Simulation summary

Q: What does r2SCAN+rVV10 give for a NiAl(110) coating on SiO₂(001) (α-cristobalite structure)?
A: The vertical distance across the interface is 1.57 angstrom.